DFT results

Calculations on holes in BaGa2As2O7 (R32) with HSE06 with spin–orbit coupling yield a thermoelectric power at 300 K and a carrier density of 1e+18 cm⁻³ of 682 μV K⁻¹, a thermoelectric power at 300 K and a carrier density of 1e+19 cm⁻³ of 485 μV K⁻¹, a thermoelectric power at 300 K and a carrier density of 1e+20 cm⁻³ of 295 μV K⁻¹ and a thermoelectric power at 300 K and a carrier density of 1e+21 cm⁻³ of 146 μV K⁻¹.
With r2SCAN with spin–orbit coupling, we obtain for electron carriers in Al₂ZnTe₃Se (P1) a thermoelectric power at 300 K and a carrier density of 1e+18 cm⁻³ of -324 μV K⁻¹, a thermoelectric power at 300 K and a carrier density of 1e+19 cm⁻³ of -152 μV K⁻¹, a thermoelectric power at 300 K and a carrier density of 1e+20 cm⁻³ of -69 μV K⁻¹ and a thermoelectric power at 300 K and a carrier density of 1e+21 cm⁻³ of -38 μV K⁻¹.
With HSE06 with spin–orbit coupling, we obtain for electron carriers in SiSeS (Ima2) a thermoelectric power at 300 K and a carrier density of 1e+18 cm⁻³ of -522 μV K⁻¹, a thermoelectric power at 300 K and a carrier density of 1e+19 cm⁻³ of -325 μV K⁻¹, a thermoelectric power at 300 K and a carrier density of 1e+20 cm⁻³ of -139 μV K⁻¹ and a thermoelectric power at 300 K and a carrier density of 1e+21 cm⁻³ of -35 μV K⁻¹.
With r2SCAN with spin–orbit coupling, we obtain for hole carriers in SbP₃O₉ (Cc) (remark: The holes are so heavy that they may hop rather than move in bands, which the calculation assumes) a thermoelectric power at 300 K and a carrier density of 1e+18 cm⁻³ of 746 μV K⁻¹, a thermoelectric power at 300 K and a carrier density of 1e+19 cm⁻³ of 547 μV K⁻¹, a thermoelectric power at 300 K and a carrier density of 1e+20 cm⁻³ of 349 μV K⁻¹ and a thermoelectric power at 300 K and a carrier density of 1e+21 cm⁻³ of 149 μV K⁻¹.
With r2SCAN with spin–orbit coupling, we obtain for hole carriers in In₂Ba₃O₅F₂ (I4/mmm) a thermoelectric power at 300 K and a carrier density of 1e+18 cm⁻³ of 570 μV K⁻¹, a thermoelectric power at 300 K and a carrier density of 1e+19 cm⁻³ of 371 μV K⁻¹, a thermoelectric power at 300 K and a carrier density of 1e+20 cm⁻³ of 174 μV K⁻¹ and a thermoelectric power at 300 K and a carrier density of 1e+21 cm⁻³ of 28 μV K⁻¹.
Calculations on electron carriers in NaInCr₂O₈·2H₂O (C2/m) with r2SCAN with spin–orbit coupling yield a thermoelectric power at 300 K and a carrier density of 1e+18 cm⁻³ of -750 μV K⁻¹, a thermoelectric power at 300 K and a carrier density of 1e+19 cm⁻³ of -551 μV K⁻¹, a thermoelectric power at 300 K and a carrier density of 1e+20 cm⁻³ of -354 μV K⁻¹ and a thermoelectric power at 300 K and a carrier density of 1e+21 cm⁻³ of -161 μV K⁻¹.
With HSE06 with spin–orbit coupling, we obtain for holes in Rh2UO6 (P42/mnm) a thermoelectric power at 300 K and a carrier density of 1e+18 cm⁻³ of 693 μV K⁻¹, a thermoelectric power at 300 K and a carrier density of 1e+19 cm⁻³ of 495 μV K⁻¹, a thermoelectric power at 300 K and a carrier density of 1e+20 cm⁻³ of 300 μV K⁻¹ and a thermoelectric power at 300 K and a carrier density of 1e+21 cm⁻³ of 128 μV K⁻¹.
Calculations on electron carriers in BiSrO₂Cl (Cmcm) with HSE06 with spin–orbit coupling yield a thermoelectric power at 300 K and a carrier density of 1e+18 cm⁻³ of -596 μV K⁻¹, a thermoelectric power at 300 K and a carrier density of 1e+19 cm⁻³ of -400 μV K⁻¹, a thermoelectric power at 300 K and a carrier density of 1e+20 cm⁻³ of -216 μV K⁻¹ and a thermoelectric power at 300 K and a carrier density of 1e+21 cm⁻³ of -69 μV K⁻¹.
Calculations on hole carriers in rhodium sulfate (R3̄) with HSE06 with spin–orbit coupling (remark: The holes are so heavy that they may hop rather than move in bands, which the calculation assumes) yield a thermoelectric power at 300 K and a carrier density of 1e+18 cm⁻³ of 768 μV K⁻¹, a thermoelectric power at 300 K and a carrier density of 1e+19 cm⁻³ of 569 μV K⁻¹, a thermoelectric power at 300 K and a carrier density of 1e+20 cm⁻³ of 371 μV K⁻¹ and a thermoelectric power at 300 K and a carrier density of 1e+21 cm⁻³ of 171 μV K⁻¹.
Calculations on electron carriers in DyAsS (Pnma) with HSE06 yield a thermoelectric power at 300 K and a carrier density of 1e+18 cm⁻³ of -99 μV K⁻¹, a thermoelectric power at 300 K and a carrier density of 1e+19 cm⁻³ of -159 μV K⁻¹, a thermoelectric power at 300 K and a carrier density of 1e+20 cm⁻³ of -78 μV K⁻¹ and a thermoelectric power at 300 K and a carrier density of 1e+21 cm⁻³ of -22 μV K⁻¹.
Calculations on electron carriers in cubic hafnium(IV) nitride with HSE06 with spin–orbit coupling yield a thermoelectric power at 300 K and a carrier density of 1e+18 cm⁻³ of -434 μV K⁻¹, a thermoelectric power at 300 K and a carrier density of 1e+19 cm⁻³ of -240 μV K⁻¹, a thermoelectric power at 300 K and a carrier density of 1e+20 cm⁻³ of -83 μV K⁻¹ and a thermoelectric power at 300 K and a carrier density of 1e+21 cm⁻³ of -21 μV K⁻¹.
Calculations on electron carriers in barium pentafluoroaluminate (P2₁2₁2₁) with r2SCAN with spin–orbit coupling yield a thermoelectric power at 300 K and a carrier density of 1e+18 cm⁻³ of -404 μV K⁻¹, a thermoelectric power at 300 K and a carrier density of 1e+19 cm⁻³ of -213 μV K⁻¹ and a thermoelectric power at 300 K and a carrier density of 1e+20 cm⁻³ of -69 μV K⁻¹.